First-principles data

GGA-PBE run on Cd1 O1 (Fm3̄m, No. 225) finished: density of states within about 0.2 eV of the Fermi level = 0.040 states/eV per atom
LDA run on Ga1 Ge2 Sb1 Te5 (P3m1, No. 156), +0.8% (0001) biaxial strain finished: density of states within about 0.2 eV of the Fermi level = 0.266 states/eV per atom
GGA-PBE run on TiAl3O6 (R3) finished: density of states within about 0.2 eV of the Fermi level = 0.439 states/eV per atom, spin polarisation near the Fermi level = 100 %, largest spin moment on one atom = 0.673 μB
vdW-DF-C09 run on Mo1 S3 Se1 Ta1 (P3m1, No. 156) finished: density of states within about 0.2 eV of the Fermi level = 0.413 states/eV per atom
MS2 run on Au2In (P63/mmc) finished: density of states within about 0.2 eV of the Fermi level = 0.239 states/eV per atom
GGA-PBE run on Ni3 Pd1 Si2 (P3̄m1, No. 164), under 6 GPa finished: density of states within about 0.2 eV of the Fermi level = 0.536 states/eV per atom
WC run on rhombohedral NiS finished: density of states within about 0.2 eV of the Fermi level = 0.479 states/eV per atom
GGA-PBE run on ordered Si₀.₅Ge₀.₂Sn₀.₃ (R3m, No. 160), -3% (0001) biaxial strain (remark: doubtful) finished: density of states within about 0.2 eV of the Fermi level = 0.233 states/eV per atom
GGA-PBE run on delafossite AuAlO₂ (R3̄m, No. 166) (remark: doubtful) finished: density of states within about 0.2 eV of the Fermi level = 0.059 states/eV per atom
LDA run on Co2NiSi6 (I4/mmm), -2.4% biaxial strain in the (001) plane finished: density of states within about 0.2 eV of the Fermi level = 0.261 states/eV per atom
GGA-PBE run on Co2 Fe3 Mn1 (P4/mmm, No. 123), -2% (001) biaxial strain finished: density of states within about 0.2 eV of the Fermi level = 0.933 states/eV per atom, spin polarisation near the Fermi level = 2.24 %, largest spin moment on one atom = 2.728 μB, energy relative to the unstrained cell = 6.655 meV/atom, mean in-plane stress, positive in tension = -4.250 GPa
PW91 run on Ag2 Au1 Cl6 Y1 (Fm3̄m, No. 225) (remark: doubtful) finished: density of states within about 0.2 eV of the Fermi level = 0.178 states/eV per atom
r2SCAN+rVV10 run on Mo1 S1 Se3 Ta1 (P3m1, No. 156) finished: density of states within about 0.2 eV of the Fermi level = 0.419 states/eV per atom
GGA-PBEsol run on TaMoCN (P3m1), +1.2% shear strain between [0001] and [1-100] finished: density of states within about 0.2 eV of the Fermi level = 0.261 states/eV per atom, mean Fermi velocity = 3.688 10⁵ m/s, energy relative to the unstrained cell = 1.284 meV/atom, shear stress = 3.277 GPa
revPBE run on C1 Nb1 W1 (P3m1, No. 156) finished: density of states within about 0.2 eV of the Fermi level = 0.357 states/eV per atom, mean Fermi velocity = 6.345 10⁵ m/s
GGA-PBEsol run on Ba1 Mn2 O6 Sn1 (P4/mmm, No. 123), under 1.5 GPa finished: density of states within about 0.2 eV of the Fermi level = 0.236 states/eV per atom, spin polarisation near the Fermi level = 79.15 %, largest spin moment on one atom = 2.868 μB